an unsupported 6-cation-layer slab model of the rutile (P42/mnm) GeO2 (101) surface (-2% in-plane biaxial strain, unpassivated) was studied in r²SCAN+rVV10 (remark: this method missed its lab check), where its change from the bulk in the spacing between cation layers 1 and 2 (counted from the surface, mean of both faces) equals -1.9 %, its change from the bulk in the spacing between cation layers 2 and 3 (counted from the surface, mean of both faces) equals 0.6 % and its change from the bulk in the spacing between cation layers 3 and 4 (counted from the surface, mean of both faces) equals -0.3 %.
Within r²SCAN-D4/SMD//B3LYP-D4, the cleavage of the Si–N bond of the silicon nitride cluster model Si(NH2)3-NHSiH3 by HF in aqueous solution (plus 3 explicit H2O, etchant conc. 1 M, proceeding associatively) (remark: this method missed its lab check; the change with temperature is unreliable; probably overstates the barrier, as another protonated group would leave first; ωB97M-V's Si-N barriers are far below those from measured etch rates) is found to have a log10 of the Eyring rate per bond in s⁻¹ (80 °C, 1 mol/L of etchant) of 5.0.
Within optB88-vdW//r²SCAN+rVV10, the reaction Ru(chd)(CO)3 → C9H7O3Ru* + H* (by C-H scission; Ru(chd)(CO)3 = tricarbonyl(1,3-cyclohexadiene)ruthenium) at a full inhibitor layer of 3-hexyne (bound by hexyne → C6H9* + ½ H2; 3.2 per nm²), less one molecule per cell, on bare Ru(0001) slab (cell footprint 1.57 nm²) (remark: not checked against measurements; a product has no bond to the surface, and might desorb) is found to have a reaction energy (from the separated reactants to the adsorbed products) of 0.43 eV.
A C atom occupying an Al lattice site adjacent to a missing Al atom in α-Al2O3 (charge +3, spin 5/2, about C1 symmetry, nucleus: Al with 6 O at 1.83 to 2.00 Å, 1.98 Å from the atom with the most spin) was studied in DD-PBE0 on HSE06 geometries (remark: the isotropic part lacks core polarization), where its isotropic ²⁷Al hyperfine coupling a equals -8.07 MHz and its axial ²⁷Al hyperfine coupling b (A∥ = a + 2b) equals 0.09 MHz.
the reaction HI* → H* + I* on Si-terminated NiSi2(111) was studied in harmonic transition-state theory on r²SCAN+rVV10//rev-vdW-DF2 (remark: the same calculation in rev-vdW-DF2 missed its lab check on barriers), where its log10 of the forward rate constant in s⁻¹ (200 °C) equals 11.1, its log10 of the forward rate constant in s⁻¹ (300 °C) equals 11.4, its log10 of the forward rate constant in s⁻¹ (400 °C) equals 11.5, its log10 of the backward rate constant in s⁻¹ (300 °C, per site at unit coverages) equals -1.9 and its log10 of the reaction probability per collision from the gas (300 °C) equals -1.1.
Within HISS, amorphous Ga2O3 with an O vacancy (mean value over the sites) (remark: a learned potential made the glass; not checked against measurements) is found to have a transition level below conduction band (+2/0) of 0.94 eV, a transition level below conduction band (+2/0, after any downhill hop at each charge) of 0.74 eV and a transition level below conduction band (+2/0, with both charges kept at one site) of 1.11 eV.
Within GGA-PBEsol, Co at the Σ13 (320) symmetric tilt grain boundary about [001] in fcc Cu (areal solute density 1/0.69 nm⁻²) (remark: only its sign in r2SCAN was checked against measurements) is found to have a Rice-Wang change in the work of separation per solute atom (negative if embrittling) (solute left where the cleavage finds it) of 0.39 eV.
Within LAK + Boltzmann transport with a constant mean free path, Na5Sn2 (R-3m) (r2SCAN structure) (remark: not checked against measurements) is found to have a transverse orbital magnetoresistance Δρ/ρ (averaged over three axes, with field times mean free path at 100 T nm) of 0.48 %, a transverse orbital magnetoresistance Δρ/ρ (averaged over three axes, with field times mean free path at 1000 T nm) of 24 %, a longitudinal orbital magnetoresistance Δρ/ρ (averaged over three axes, with field times mean free path at 100 T nm) of 0.28 % and a longitudinal orbital magnetoresistance Δρ/ρ (averaged over three axes, with field times mean free path at 1000 T nm) of 15 %.
Within GGA-PBEsol, wurtzite ZnO alloyed with Li and Al at 4.17% and 4.17% of the cation sites, respectively (zero stress, one Zn44Li2Al2O48 special quasirandom structure (SQS)) (remark: not checked against measurements) is found to have an electromechanical coupling kt² of 7.2 %.
Within HSE06 ΔSCF on r²SCAN+rVV10 geometries, an O atom (in Cl2MoO2; bonded to Mo) of reacted MoO2Cl2 (turned into Cl3MoO2 (with Cl from the slab, on Si)) on (2×1)-reconstructed Si(100) surface with each dimer atom capped by one Cl (0.85 nm⁻² coverage) (remark: its lab check passed, but had no case like this; other products may be lower; less sure, as electrons probably drifted into a level that the hole pulls down) is found to have a core-level O 1s binding energy (from the vacuum level of the adsorbate-free surface, calibrated to one measured line) of 537.03 eV.
the aqueous oxidation of the Si-Si bond of SiH(GeH3)2-SiH3 (a cluster model of SiGe) by peracetic acid (single-step oxidation in 1 M etchant, 3 extra water molecules treated explicitly) was studied in ωB97M-V/SMD//B3LYP-D4 (remark: this method missed its lab check), where its gas-phase electronic part of the Gibbs energy barrier at 25 °C equals 98.9 kJ/mol, its continuum solvation part of the Gibbs energy barrier at 25 °C equals -41.0 kJ/mol, its zero-point part of the Gibbs energy barrier at 25 °C equals 0.3 kJ/mol, its thermal enthalpy part of the Gibbs energy barrier at 25 °C equals -1.5 kJ/mol and its entropic (-TΔS) part of the Gibbs energy barrier at 25 °C equals 58.0 kJ/mol.
Within r²SCAN + T-matrix and Boltzmann transport, a Hf atom occupying a Mg lattice site in rock-salt MgO (charge state +2, free-carrier scattering neglected, defect concentration 1 × 10²⁰ cm⁻³) (remark: this method missed its lab check on dopants that give free carriers; the defect's scattering is probably a little low) is found to have a lattice thermal conductivity at 300 K (free paths limited by boundaries to 20 nm) of 15.7 W/(m K), a lattice thermal conductivity at 300 K (free paths limited by boundaries to 100 nm) of 23.1 W/(m K) and a lattice thermal conductivity at 300 K (free paths limited by boundaries to 1000 nm) of 29.3 W/(m K).
Within scalar-relativistic r²SCAN, an isolated Si⁰–Y⁰ atom pair (zero of energy at infinitely separated atoms, lowest electronic state obtained) (remark: not checked against measurements) is found to have an interaction energy (0.2 Å apart) of 10172.7 eV, an interaction energy (0.25 Å apart) of 6261.6 eV, an interaction energy (0.3 Å apart) of 4077.5 eV, an interaction energy (0.35 Å apart) of 2802.2 eV, an interaction energy (0.4 Å apart) of 2016.6 eV and an interaction energy (0.45 Å apart) of 1490.9 eV.
Within B2GP-PLYP-D3(BJ)//ωB97X-D3(BJ), the gas-phase dissociative electron attachment e⁻ + AlH2(OMe) → AlH(OMe)⁻ + H (remark: not checked against measurements) is found to have a thermochemical threshold energy at 0 K of 2.49 eV.
the gas-phase dissociative electron attachment e⁻ + iPrOH → OiPr⁻ + H (parent molecule: isopropanol) was studied in CCSD(T)//ωB97X-D3(BJ) (remark: not checked against measurements), where its thermochemical threshold energy at 0 K equals 2.68 eV.
An O atom (bonded to 1 In, 1 Ga and 1 Zn; 3.13 Å from the defect) at an O vacancy (charge +2; the missing O was bonded to 2 In and 2 Ga; nearest metals Ga at 2.2 Å, In at 2.3 Å, Ga at 2.3 Å, In at 2.7 Å and Zn at 3.0 Å) in InGaZnO4 in the amorphous state was studied in r²SCAN (remark: such values missed their lab check; a learned potential made the glass; includes a lasting rearrangement of the glass), where its quadrupole coupling C_Q of ¹⁷O equals 4.02 MHz and its field-gradient asymmetry η equals 0.53.
Within r²SCAN-D4//ωB97X-D3(BJ), gaseous Zr(vinyl)(OMe)3 (name: trimethoxo(vinyl)zirconium) (remark: not checked against measurements; the ion is at best metastable) is found to have an adiabatic electron affinity of -0.15 eV and an anion vertical detachment energy of 0.76 eV.
Within HSE06 ΔSCF on r²SCAN+rVV10 geometries, a Cl atom (bonded to Al; accepting 2 H bonds from O) of intact adsorbed AlMe2Cl on OH-terminated α-cristobalite SiO2(101) bearing 4.9 single Si–OH groups per square nanometer (0.61 nm⁻² coverage) (remark: its lab check passed, but had no case like this) is found to have a core-level Cl 2p3/2 binding energy (from the vacuum level of the adsorbate-free surface, calibrated to one measured line) of 204.60 eV.
Within r²SCAN+rVV10, the reaction Cl* + H* → HCl(g) (recombinative desorption) at neighbouring atoms of two dimers in one row (Si-Cl and Si-H) on (001)-(2×1) surface of Si0.5Ge0.5 strained to silicon (−2.0%), hydrogen-terminated away from the reaction site (cell cross-section 2.36 nm² parallel to the surface) (remark: one random arrangement of the alloy; the saddle may be that of another motion) is found to have a Cl-H distance at the transition state (a bond that the reaction forms) of 1.37 Å, a Si-H distance at the transition state (a bond that the reaction breaks) of 2.11 Å, a Si-Cl distance at the transition state (a bond that the reaction breaks) of 5.73 Å and a lower bound on the transition state's imaginary frequency of 18 cm-1.
The reaction O-H* + MoO2Cl2 → O-MoO2Cl* + HCl (first ligand exchange) on hydroxylated monoclinic HfO2(-111), with 2.3 terminal OH and 2.3 bridging OH per nm² (1.31 nm² cell) was studied in rev-vdW-DF2//r²SCAN+rVV10 (remark: not checked against measurements), where its adsorption energy before reaction (negative if bound) equals -1.82 eV, its reaction energy (from the separated reactants to the separated products) equals -1.13 eV, its reaction energy (from the separated reactants to the separated products, at the best site found) equals -1.51 eV, its reaction energy (from the separated reactants to the adsorbed products, before desorption) equals -1.63 eV and its desorption energy of the gaseous product equals 0.50 eV.
Within RPBE, the Σ59 (553)[1-10] symmetric tilt grain boundary in fcc Al (remark: the same calculation in r2SCAN missed its lab check) is found to have a grain boundary energy of 0.452 J/m².
Within LAK on r²SCAN geometries, a Zn atom (bonded to 4 O; 3.94 Å from the defect) at interstitial H (charge -1; as a hydroxyl; nearest metals Zn at 2.3 Å, Zn at 2.4 Å, Ga at 2.6 Å, Ga at 2.6 Å and Ga at 2.9 Å) in amorphous Ga-Zn oxide (Ga:Zn = 1:2) (remark: such values missed their lab check; a learned potential made the glass; metals trap two of the electrons, and in HSE06 such forms are almost never as stable as charge +1) is found to have a quadrupole coupling C_Q of ⁶⁷Zn of 31.2 MHz.
Within r²SCAN+rVV10//rev-vdW-DF2, the surface reaction MoI4(ads) + SiH3(ads) → MoI3(ads) + SiH3I(ads) on Si-terminated tetragonal MoSi2(112) (remark: this method puts whole depositions too far uphill) is found to have a reaction energy (each species adsorbed separately) of -0.61 eV.
Within r²SCAN+rVV10, the reaction N-H* + MoO2(acac)2 → N-MoO2(acac)* + Hacac (MoO2(acac)2 = bis(acetylacetonato)dioxomolybdenum) at a full inhibitor layer of acetic acid (bound by AcOH + NH2* → C2H3O2* + NH3; 4.3 per nm²), less one molecule per cell, on amorphous Si3N4 with 4.3 NH2 and 4.3 NH per nm² (1.16 nm² cell) (remark: not checked against measurements; crowded by its periodic images; its edge-sharing tetrahedra may be unusually reactive; one patch of a glass that a learned potential made; the slab has a lower form) is found to have an activation barrier (from the adsorbed state) of 1.42 eV.
Within a collision-limit estimate on CCSD(T)//PBE0-D3(BJ), the gas-phase reaction [Ga(SiH3)3]2 → 2 Ga(SiH3)3 (remark: not checked against measurements) is found to have a log10 of an upper bound on the high-pressure rate constant in s⁻¹ (200 °C) of 11.1 and a log10 of an upper bound on the high-pressure rate constant in s⁻¹ (300 °C) of 12.9.
Si-alloyed polar Pca2₁ HfO2 with Si on 6.25% of cation sites (lattice-matched to the polar phase's (111) plane under +1% biaxial strain, own minimum-energy orientation, cation disorder from a single Hf30Si2O64 SQS) was studied in GGA-PBEsol (remark: not checked against measurements), where its shortest edge of the pseudocubic cell equals 4.996 Å, its middle edge of the pseudocubic cell equals 5.019 Å and its longest edge of the pseudocubic cell equals 5.298 Å.
Within rev-vdW-DF2, SiF2 adsorbed on Mo(110) precovered with 14.3 Si per nm² (1.12 nm² cell) (remark: this method missed its lab check on clean surfaces) is found to have an adsorption energy (negative if bound) of -1.65 eV and a change in adsorption energy from the clean surface (positive if weaker) of 0.75 eV.
Si on Ti's site in tetragonal BaTiO3 (P4mm) was studied in r²SCAN (remark: the perfect host is probably unstable at 0 K), where its unpaired electrons (charge +2) equals 0.0, its unpaired electrons (charge +1) equals 1 and its unpaired electrons (charge 0) equals 0.0.
Within r²SCAN ΔSCF, an O atom (of a hydroxyl; neighbours Ga at 1.93 Å (which has 4 O), In at 2.17 Å (6 O); H at 0.986 Å; 0.99 Å from the defect) at interstitial H (charge -1; as a hydroxyl; nearest metals Ga at 2.4 Å, In at 2.6 Å, Ga at 2.6 Å, In at 3.0 Å and Zn at 3.1 Å) in amorphous In-Ga-Zn oxide (In:Ga:Zn = 2:3:1) (remark: a learned potential made the glass; metals trap two of the electrons, and in HSE06 such forms are almost never as stable as charge +1; without the cell's charged background, about 0.2 eV higher per unit of positive charge) is found to have a core-level O 1s binding-energy shift (relative to its element's mean in the defect-free film) of 0.63 eV.
the isolated neutral Xe–Xe diatomic system (zero of energy at infinitely separated atoms, lowest electronic state obtained) was studied in scalar-relativistic Hartree-Fock (remark: the same calculation in r2SCAN missed its lab check on noble gases' repulsion below 80 eV), where its interaction energy (0.8 Å apart) equals 843.9 eV, its interaction energy (0.9 Å apart) equals 551.6 eV, its interaction energy (1 Å apart) equals 368.1 eV, its interaction energy (1.1 Å apart) equals 253.7 eV, its interaction energy (1.2 Å apart) equals 180.3 eV and its interaction energy (1.3 Å apart) equals 131.2 eV.
Cr on Co's site in CoSi2 (Fm-3m) was studied in r²SCAN + defect scattering theory (remark: not checked against measurements; it's magnetic in only some functionals), where its residual resistivity in the dilute limit equals 11.0 μΩ cm per at.%.
Within B2GP-PLYP-D3(BJ)//ωB97X-D3(BJ), the gas-phase dissociative ionization e⁻ + SiF(NMe2)3 → Si(NMe2)3⁺ + F + 2 e⁻ (remark: not checked against measurements) is found to have a thermochemical threshold energy at 0 K of 11.77 eV.